Relaxed structures from a DFT study of ZrCp(NMe2)3 adsorbed on bare Cu(100)

They can include metastable forms and reference structures, such as a clean host or a free molecule. Learned potentials proposed many of the starting structures, and made any amorphous part.

A slab (C11Cu64H23N3Zr), relaxed in r2SCAN+rVV10 with the first 32 atoms held:
102
Lattice="10.07 0 0 0 10.07 0 0 0 29" pbc="T T F"
Cu 1.259 1.259 5
Cu 3.776 1.259 5
Cu 6.294 1.259 5
Cu 8.811 1.259 5
Cu 1.259 3.776 5
Cu 3.776 3.776 5
Cu 6.294 3.776 5
Cu 8.811 3.776 5
Cu 1.259 6.294 5
Cu 3.776 6.294 5
Cu 6.294 6.294 5
Cu 8.811 6.294 5
Cu 1.259 8.811 5
Cu 3.776 8.811 5
Cu 6.294 8.811 5
Cu 8.811 8.811 5
Cu 0 0 6.78
Cu 2.518 0 6.78
Cu 5.035 0 6.78
Cu 7.553 0 6.78
Cu 0 2.518 6.78
Cu 2.518 2.518 6.78
Cu 5.035 2.518 6.78
Cu 7.553 2.518 6.78
Cu 0 5.035 6.78
Cu 2.518 5.035 6.78
Cu 5.035 5.035 6.78
Cu 7.553 5.035 6.78
Cu 0 7.553 6.78
Cu 2.518 7.553 6.78
Cu 5.035 7.553 6.78
Cu 7.553 7.553 6.78
Cu 1.253 1.247 8.532
Cu 1.28 3.792 8.536
Cu 6.286 6.29 8.532
Cu 8.827 6.311 8.539
Cu 1.237 8.8 8.55
Cu 3.76 8.795 8.547
Cu 3.81 1.27 8.575
Cu 8.747 1.268 8.648
Cu 3.829 3.749 8.594
Cu 6.307 3.712 8.646
Cu 8.801 3.765 8.58
Cu 1.27 6.306 8.55
Cu 3.766 6.276 8.552
Cu 6.302 8.849 8.58
Cu 8.777 8.858 8.595
Cu 6.315 1.281 8.697
Cu 0.087 2.522 10.232
Cu 2.538 2.518 10.235
Cu 0.019 5.054 10.247
Cu 7.549 5.11 10.242
Cu 7.553 7.561 10.242
Cu 10.053 0.003 10.28
Cu 2.517 5.036 10.282
Cu 5.047 5.034 10.279
Cu 2.515 7.548 10.301
Cu 5.027 7.513 10.252
Cu 0.003 7.554 10.284
Cu 4.951 10.01 10.271
Cu 2.469 10.053 10.251
Cu 7.428 0.059 10.614
Cu 5.115 2.421 10.606
Cu 7.662 2.613 10.581
H 0.209 3.137 12.317
H 6.219 7.847 12.335
H 2.618 1.893 12.392
H 8.839 5.024 12.432
H 3.655 0.496 12.638
H 3.483 4.116 12.554
H 8.644 8.12 12.608
H 9.689 1.525 12.746
N 4.66 2.367 12.7
N 8.195 3.027 12.665
H 7.11 4.844 12.733
N 7.221 9.676 12.733
H 5.152 9.178 12.753
C 3.494 1.528 12.961
C 9.557 2.589 12.954
H 5.158 4.411 13.001
C 8.091 4.443 12.998
C 6.128 8.739 12.983
C 4.323 3.721 13.146
H 9.321 9.677 13.059
Zr 6.657 1.647 13.198
C 8.451 9.033 13.194
H 3.211 1.536 14.023
H 9.847 2.789 13.996
H 6.128 8.389 14.024
H 8.275 4.627 14.067
H 4.027 3.733 14.204
H 8.374 8.743 14.252
H 6.002 3.917 15.44
C 7.663 1.036 15.524
C 5.492 1.747 15.526
C 7.661 2.441 15.487
C 6.326 2.888 15.465
H 8.534 3.072 15.489
H 8.538 0.407 15.557
C 6.312 0.605 15.557
H 4.415 1.752 15.568
H 5.969 9.655 15.632

A slab (C11Cu64H23N3Zr), relaxed in r2SCAN+rVV10 with the first 32 atoms held:
102
Lattice="10.07 0 0 0 10.07 0 0 0 29" pbc="T T F"
Cu 1.259 1.259 5
Cu 3.776 1.259 5
Cu 6.294 1.259 5
Cu 8.811 1.259 5
Cu 1.259 3.776 5
Cu 3.776 3.776 5
Cu 6.294 3.776 5
Cu 8.811 3.776 5
Cu 1.259 6.294 5
Cu 3.776 6.294 5
Cu 6.294 6.294 5
Cu 8.811 6.294 5
Cu 1.259 8.811 5
Cu 3.776 8.811 5
Cu 6.294 8.811 5
Cu 8.811 8.811 5
Cu 0 0 6.78
Cu 2.518 0 6.78
Cu 5.035 0 6.78
Cu 7.553 0 6.78
Cu 0 2.518 6.78
Cu 2.518 2.518 6.78
Cu 5.035 2.518 6.78
Cu 7.553 2.518 6.78
Cu 0 5.035 6.78
Cu 2.518 5.035 6.78
Cu 5.035 5.035 6.78
Cu 7.553 5.035 6.78
Cu 0 7.553 6.78
Cu 2.518 7.553 6.78
Cu 5.035 7.553 6.78
Cu 7.553 7.553 6.78
Cu 8.829 1.243 8.546
Cu 1.266 3.767 8.532
Cu 1.241 6.308 8.537
Cu 1.247 8.824 8.55
Cu 3.76 8.832 8.536
Cu 6.304 8.805 8.532
Cu 8.823 8.79 8.55
Cu 1.279 1.248 8.551
Cu 3.806 1.31 8.594
Cu 6.285 1.294 8.576
Cu 3.842 3.788 8.647
Cu 8.776 3.785 8.579
Cu 6.283 6.229 8.647
Cu 3.787 6.283 8.58
Cu 8.763 6.261 8.594
Cu 6.273 3.798 8.698
Cu 5.035 0.016 10.235
Cu 2.441 5.035 10.241
Cu 10.061 5.034 10.238
Cu 2.497 7.571 10.245
Cu 5.031 7.634 10.234
Cu 7.568 10.024 10.247
Cu 2.517 0.001 10.283
Cu 7.624 2.443 10.271
Cu 0.043 2.505 10.252
Cu 2.526 2.528 10.281
Cu 7.546 7.541 10.277
Cu -0.001 7.554 10.283
Cu 0.005 10.066 10.301
Cu 5.143 2.585 10.606
Cu 7.49 4.921 10.613
Cu 4.937 5.133 10.58
H 4.206 7.703 12.323
H 5.929 0.141 12.371
H 9.876 3.969 12.362
H 2.448 6.092 12.403
H 3.638 0.793 12.595
H 7.225 1.295 12.633
H 9.368 6.344 12.563
N 5.27 2.129 12.699
H 8.644 2.773 12.731
N 7.951 4.785 12.723
N 4.495 5.636 12.664
H 5.871 7.244 12.708
H 2.78 4.4 12.786
C 4.828 7.029 12.944
C 6.21 1.04 12.951
H 3.191 2.442 13.002
C 8.981 3.783 12.985
C 3.092 5.424 13.003
H 7.767 6.879 13.049
C 3.956 1.68 13.164
Zr 5.927 4.147 13.192
C 8.489 6.071 13.169
H 6.228 0.749 14.011
H 9.305 3.804 14.035
H 4.634 7.3 13.992
H 2.888 5.643 14.062
H 3.976 1.411 14.23
H 8.808 6.024 14.22
H 3.676 3.435 15.427
C 5.856 2.976 15.518
C 4.697 3.782 15.456
C 6.98 3.821 15.549
C 5.113 5.128 15.481
C 6.518 5.161 15.519
H 4.463 5.987 15.484
H 5.875 1.899 15.56
H 8.007 3.5 15.623
H 7.125 6.051 15.557

A slab (C11Cu64H23N3Zr), relaxed in r2SCAN+rVV10 with the first 32 atoms held:
102
Lattice="10.07 0 0 0 10.07 0 0 0 29" pbc="T T F"
Cu 1.259 1.259 5
Cu 3.776 1.259 5
Cu 6.294 1.259 5
Cu 8.811 1.259 5
Cu 1.259 3.776 5
Cu 3.776 3.776 5
Cu 6.294 3.776 5
Cu 8.811 3.776 5
Cu 1.259 6.294 5
Cu 3.776 6.294 5
Cu 6.294 6.294 5
Cu 8.811 6.294 5
Cu 1.259 8.811 5
Cu 3.776 8.811 5
Cu 6.294 8.811 5
Cu 8.811 8.811 5
Cu 0 0 6.78
Cu 2.518 0 6.78
Cu 5.035 0 6.78
Cu 7.553 0 6.78
Cu 0 2.518 6.78
Cu 2.518 2.518 6.78
Cu 5.035 2.518 6.78
Cu 7.553 2.518 6.78
Cu 0 5.035 6.78
Cu 2.518 5.035 6.78
Cu 5.035 5.035 6.78
Cu 7.553 5.035 6.78
Cu 0 7.553 6.78
Cu 2.518 7.553 6.78
Cu 5.035 7.553 6.78
Cu 7.553 7.553 6.78
Cu 1.239 1.272 8.538
Cu 1.247 3.788 8.55
Cu 3.759 3.794 8.536
Cu 6.304 3.77 8.53
Cu 8.829 6.278 8.546
Cu 1.265 8.802 8.534
Cu 3.786 1.246 8.581
Cu 6.282 1.191 8.648
Cu 8.763 1.226 8.595
Cu 8.824 3.756 8.55
Cu 1.28 6.284 8.552
Cu 3.807 6.345 8.594
Cu 6.287 6.331 8.577
Cu 3.841 8.823 8.649
Cu 8.778 8.821 8.578
Cu 6.275 8.833 8.697
Cu 2.436 0.003 10.245
Cu 2.497 2.534 10.247
Cu 5.035 2.595 10.232
Cu 5.034 5.046 10.231
Cu 7.565 4.99 10.245
Cu 10.056 10.067 10.243
Cu 0.001 2.518 10.283
Cu 7.545 2.509 10.275
Cu 0.004 5.031 10.301
Cu 2.515 5.035 10.281
Cu 0.046 7.538 10.256
Cu 7.635 7.484 10.273
Cu 2.529 7.564 10.282
Cu 4.925 0.094 10.586
Cu 5.152 7.617 10.601
Cu 7.48 9.956 10.615
H 6.148 5.241 12.316
H 2.386 0.862 12.425
H 3.983 2.607 12.366
H 9.941 9.248 12.426
H 9.181 1.499 12.508
H 5.701 2.294 12.636
H 3.782 5.692 12.591
N 4.466 0.575 12.679
H 7.324 6.492 12.677
N 5.304 7.153 12.685
H 8.815 7.936 12.744
N 7.936 9.874 12.727
C 4.697 1.991 12.943
C 6.323 6.137 12.941
H 3.203 7.313 12.93
H 2.85 9.288 12.877
C 3.085 0.27 13.044
C 9.046 8.97 13.015
C 8.361 1.14 13.149
H 7.553 1.869 13.066
C 4.019 6.618 13.137
Zr 5.929 9.178 13.194
H 4.555 2.247 14.003
H 6.326 5.808 13.989
H 2.88 0.523 14.095
H 9.329 9.017 14.077
H 8.73 1.131 14.184
H 4.03 6.385 14.211
H 3.65 8.518 15.415
C 6.58 0.022 15.54
C 5.175 0.068 15.497
H 4.572 0.961 15.517
H 5.759 6.872 15.529
C 5.8 7.948 15.503
C 6.97 8.728 15.541
C 4.687 8.814 15.452
H 7.235 0.875 15.601
H 7.979 8.35 15.6

A slab (C11Cu64H23N3Zr), relaxed in r2SCAN+rVV10 with the first 32 atoms held:
102
Lattice="10.07 0 0 0 10.07 0 0 0 29" pbc="T T F"
Cu 1.259 1.259 5
Cu 3.776 1.259 5
Cu 6.294 1.259 5
Cu 8.811 1.259 5
Cu 1.259 3.776 5
Cu 3.776 3.776 5
Cu 6.294 3.776 5
Cu 8.811 3.776 5
Cu 1.259 6.294 5
Cu 3.776 6.294 5
Cu 6.294 6.294 5
Cu 8.811 6.294 5
Cu 1.259 8.811 5
Cu 3.776 8.811 5
Cu 6.294 8.811 5
Cu 8.811 8.811 5
Cu 0 0 6.78
Cu 2.518 0 6.78
Cu 5.035 0 6.78
Cu 7.553 0 6.78
Cu 0 2.518 6.78
Cu 2.518 2.518 6.78
Cu 5.035 2.518 6.78
Cu 7.553 2.518 6.78
Cu 0 5.035 6.78
Cu 2.518 5.035 6.78
Cu 5.035 5.035 6.78
Cu 7.553 5.035 6.78
Cu 0 7.553 6.78
Cu 2.518 7.553 6.78
Cu 5.035 7.553 6.78
Cu 7.553 7.553 6.78
Cu 6.282 1.265 8.549
Cu 8.807 1.261 8.549
Cu 6.296 8.801 8.55
Cu 1.267 1.255 8.55
Cu 3.776 1.257 8.551
Cu 1.255 3.788 8.552
Cu 3.782 3.77 8.555
Cu 6.316 3.799 8.611
Cu 8.787 3.811 8.599
Cu 1.23 6.318 8.595
Cu 3.78 6.292 8.55
Cu 6.328 6.263 8.598
Cu 8.816 6.294 8.646
Cu 1.238 8.79 8.609
Cu 3.768 8.818 8.554
Cu 8.838 8.781 8.594
Cu -0.001 0.049 10.273
Cu 2.537 0.027 10.281
Cu 0.01 2.526 10.259
Cu 2.509 2.525 10.292
Cu 5.003 2.497 10.28
Cu 7.554 2.472 10.273
Cu 0.04 5.013 10.349
Cu 2.52 5.03 10.277
Cu 5.004 5.037 10.285
Cu 2.559 7.535 10.275
Cu 5.036 7.557 10.27
Cu 7.519 7.579 10.322
Cu 5.038 10.062 10.287
Cu 7.536 10.062 10.254
Cu 7.628 5.099 10.582
Cu 10.02 7.498 10.563
H 6.63 2.734 12.16
H 2.032 9.03 12.357
H 0.118 10.068 12.44
H 2.244 7.278 12.516
N 0.221 7.947 12.538
H 8.371 2.854 12.563
H 5.215 4.38 12.58
N 7.31 4.702 12.583
H 8.622 9.26 12.585
H 5.686 6.076 12.68
H 6.871 7.745 12.659
H 0.56 3.29 12.837
C 7.384 3.26 12.793
C 1.635 8.123 12.853
C 9.659 9.21 12.912
C 5.959 5.077 13.011
H 2.096 5.417 13.128
Zr 9.065 6.08 13.171
C 0.453 4.027 13.622
C 6.877 7.967 13.741
H 7.117 2.98 13.824
C 1.268 5.169 13.775
H 6.971 9.059 13.823
H 1.808 8.266 13.931
H 9.703 9.378 14
H 5.856 5.024 14.107
H 5.89 7.685 14.134
N 7.956 7.284 14.429
C 9.57 4.035 14.664
H 8.813 3.293 14.845
C 0.815 5.885 14.911
H 1.226 6.806 15.293
C 9.794 5.175 15.457
C 8.02 7.753 15.796
H 7.96 8.85 15.828
H 9.222 5.442 16.329
H 8.951 7.466 16.28
H 7.183 7.371 16.399

The free adsorbate (C11H23N3Zr), relaxed in r2SCAN+rVV10:
38
C11H23N3Zr
Zr 0.001 0.004 0.222
C -0.432 -1.04 2.553
C -1.205 0.14 2.504
C -0.32 1.244 2.476
C 1.001 0.745 2.504
C 0.933 -0.666 2.55
H -0.81 -2.052 2.581
H -2.283 0.196 2.493
H -0.611 2.283 2.439
H 1.904 1.336 2.483
H 1.775 -1.341 2.591
C -2.038 1.647 -1.539
N -1.778 0.511 -0.682
C -2.999 -0.185 -0.343
H -2.517 1.335 -2.479
H -2.712 2.375 -1.062
H -1.106 2.155 -1.79
H -3.513 -0.55 -1.246
H -3.712 0.459 0.198
H -2.795 -1.057 0.285
C 1.608 -2.572 -0.26
N 0.42 -1.83 -0.62
C -0.451 -2.618 -1.466
H 2.156 -2.901 -1.156
H 2.295 -1.957 0.326
H 1.376 -3.475 0.328
H -1.335 -2.045 -1.745
H 0.062 -2.92 -2.391
H -0.78 -3.543 -0.966
C 1.507 2.664 -0.292
N 1.36 1.274 -0.666
C 2.382 0.883 -1.615
H 1.419 3.323 -1.168
H 2.487 2.868 0.169
H 0.734 2.965 0.419
H 2.322 1.487 -2.533
H 3.395 1.023 -1.205
H 2.265 -0.164 -1.895

A slab (C11Cu64H23N3Zr), relaxed in rev-vdW-DF2 with the first 32 atoms held:
102
Lattice="10.204 0 0 0 10.204 0 0 0 29.3857" pbc="T T F"
Cu 1.276 1.276 5.067
Cu 3.826 1.276 5.067
Cu 6.378 1.276 5.067
Cu 8.928 1.276 5.067
Cu 1.276 3.826 5.067
Cu 3.826 3.826 5.067
Cu 6.378 3.826 5.067
Cu 8.928 3.826 5.067
Cu 1.276 6.378 5.067
Cu 3.826 6.378 5.067
Cu 6.378 6.378 5.067
Cu 8.928 6.378 5.067
Cu 1.276 8.928 5.067
Cu 3.826 8.928 5.067
Cu 6.378 8.928 5.067
Cu 8.928 8.928 5.067
Cu 0 0 6.87
Cu 2.551 0 6.87
Cu 5.102 0 6.87
Cu 7.653 0 6.87
Cu 0 2.551 6.87
Cu 2.551 2.551 6.87
Cu 5.102 2.551 6.87
Cu 7.653 2.551 6.87
Cu 0 5.102 6.87
Cu 2.551 5.102 6.87
Cu 5.102 5.102 6.87
Cu 7.653 5.102 6.87
Cu 0 7.653 6.87
Cu 2.551 7.653 6.87
Cu 5.102 7.653 6.87
Cu 7.653 7.653 6.87
Cu 1.27 1.263 8.639
Cu 1.298 3.842 8.644
Cu 6.367 6.372 8.635
Cu 8.947 6.396 8.643
Cu 3.863 1.288 8.689
Cu 3.879 3.796 8.705
Cu 8.917 3.811 8.69
Cu 1.287 6.39 8.662
Cu 3.813 6.357 8.66
Cu 1.253 8.918 8.662
Cu 3.807 8.913 8.654
Cu 6.386 8.97 8.69
Cu 8.896 8.98 8.705
Cu 6.397 1.296 8.814
Cu 8.858 1.285 8.763
Cu 6.39 3.752 8.763
Cu 10.189 0.012 10.416
Cu 2.569 2.548 10.369
Cu 0.085 2.554 10.362
Cu 0.018 5.117 10.38
Cu 2.553 5.099 10.418
Cu 5.115 5.096 10.405
Cu 7.653 5.176 10.355
Cu 2.548 7.649 10.438
Cu 5.09 7.61 10.374
Cu -0.001 7.655 10.417
Cu 7.653 7.661 10.361
Cu 5.013 10.138 10.403
Cu 2.503 10.192 10.388
Cu 7.773 2.646 10.739
Cu 7.525 0.071 10.758
Cu 5.192 2.437 10.769
H 8.757 5.132 12.525
H 6.464 7.93 12.49
H 2.753 1.756 12.588
H 0.144 3.344 12.583
H 3.503 4.073 12.683
H 8.844 8.339 12.764
N 4.763 2.38 12.921
N 8.259 3.101 12.886
H 7.041 4.847 12.901
H 5.298 9.208 12.854
N 7.34 9.831 12.89
H 3.87 0.438 12.962
H 9.855 1.697 13.038
C 8.063 4.526 13.149
C 6.296 8.828 13.126
C 3.637 1.485 13.207
C 9.645 2.761 13.218
H 5.156 4.463 13.191
H 9.453 9.951 13.156
C 4.346 3.731 13.317
C 8.617 9.26 13.337
Zr 6.764 1.666 13.402
H 8.273 4.786 14.206
H 6.277 8.486 14.179
H 3.331 1.556 14.27
H 9.879 3.004 14.275
H 4.001 3.752 14.37
H 8.591 8.994 14.413
H 9.021 0.924 15.63
C 6.837 0.437 15.711
C 5.695 1.267 15.743
C 7.988 1.263 15.661
C 6.14 2.619 15.736
C 7.551 2.609 15.698
H 8.193 3.485 15.719
H 6.834 9.556 15.742
H 4.664 0.928 15.803
H 5.513 3.504 15.791

A slab (C11Cu64H23N3Zr), relaxed in vdW-DF2 with the first 32 atoms held:
102
Lattice="10.6168 0 0 0 10.6168 0 0 0 30.5747" pbc="T T F"
Cu 1.327 1.327 5.272
Cu 3.981 1.327 5.272
Cu 6.636 1.327 5.272
Cu 9.289 1.327 5.272
Cu 1.327 3.981 5.272
Cu 3.981 3.981 5.272
Cu 6.636 3.981 5.272
Cu 9.289 3.981 5.272
Cu 1.327 6.636 5.272
Cu 3.981 6.636 5.272
Cu 6.636 6.636 5.272
Cu 9.289 6.636 5.272
Cu 1.327 9.289 5.272
Cu 3.981 9.289 5.272
Cu 6.636 9.289 5.272
Cu 9.289 9.289 5.272
Cu 0 0 7.148
Cu 2.655 0 7.148
Cu 5.308 0 7.148
Cu 7.963 0 7.148
Cu 0 2.655 7.148
Cu 2.655 2.655 7.148
Cu 5.308 2.655 7.148
Cu 7.963 2.655 7.148
Cu 0 5.308 7.148
Cu 2.655 5.308 7.148
Cu 5.308 5.308 7.148
Cu 7.963 5.308 7.148
Cu 0 7.963 7.148
Cu 2.655 7.963 7.148
Cu 5.308 7.963 7.148
Cu 7.963 7.963 7.148
Cu 1.328 1.328 9.033
Cu 3.981 1.328 9.031
Cu 6.634 1.327 9.035
Cu 9.293 1.326 9.034
Cu 1.329 3.985 9.032
Cu 3.979 3.984 9.03
Cu 6.638 3.983 9.037
Cu 9.288 3.984 9.036
Cu 1.328 6.636 9.035
Cu 3.977 6.636 9.031
Cu 6.637 6.635 9.033
Cu 9.292 6.635 9.034
Cu 1.327 9.286 9.032
Cu 3.982 9.288 9.033
Cu 6.633 9.289 9.034
Cu 9.292 9.287 9.033
Cu 2.655 0 10.849
Cu 5.302 0.001 10.85
Cu 0.003 2.665 10.844
Cu 5.305 2.663 10.848
Cu 5.299 5.311 10.849
Cu 7.967 10.612 10.847
Cu 7.965 2.64 10.854
Cu 2.655 2.656 10.859
Cu 0.005 5.31 10.864
Cu 2.653 5.308 10.863
Cu 7.966 5.315 10.853
Cu 2.654 7.963 10.859
Cu 5.308 7.956 10.853
Cu 7.964 7.967 10.858
Cu 10.616 7.958 10.861
Cu 0.005 10.608 10.85
H 5.305 0.187 13.233
H 7.898 5.044 13.248
H 0.014 0.144 13.285
H 10.572 1.798 13.911
H 6.556 4.169 13.999
H 4.353 2.336 14.115
H 10.213 4.69 14.113
H 6.702 10.091 14.052
C 5.79 0.048 14.221
C 10.541 0.748 14.209
C 7.514 4.648 14.209
H 9.261 8.989 14.407
H 0.819 0.526 14.816
N 6.085 1.339 14.846
N 8.46 3.701 14.802
H 5.095 10.059 14.826
N 9.299 0.438 14.918
H 7.34 5.522 14.86
C 4.85 2.105 15.071
C 9.755 4.35 15.055
C 9.252 9.634 15.299
H 10.456 3.657 15.528
H 5.063 3.054 15.569
H 4.13 1.548 15.692
Zr 7.947 1.857 15.678
H 9.652 5.231 15.71
H 10.114 9.349 15.923
H 8.341 9.409 15.86
C 6.733 2.059 18.025
H 5.659 2.161 18.028
C 8.982 2.553 18.024
C 7.675 3.123 17.999
H 9.912 3.1 18.026
H 7.445 4.177 17.968
H 9.652 0.423 18.118
C 7.456 0.829 18.073
C 8.844 1.137 18.079
H 7.02 10.459 18.115
